Calculated properties

Within rev-vdW-DF2, the band of the O-H stretch of OH bonded to Hf and Zn (one mode per cell) at the reacting site after the step Hf-O-H* + ZnEt2 → Hf-O-ZnEt* + C2H6 (earlier: HfCl4 binds at O-H and loses Cl as HCl, then H2O replaces the grafted group's Cl with OH, releasing HCl (three times)) on α-cristobalite SiO2(101) with 4.9 single silanols per nm² (1.6 nm² cell) (remark: the product may have lower forms) is found to have a mean length of the stretching bonds of 0.968 Å.